DFT (LDA) gives 2H-MoSSe (remark: doubtful: it includes the strain energy of another functional's geometry) an energy relative to the P-6m2 ordering with 35% unlike pairs of -5.411 meV atom⁻¹.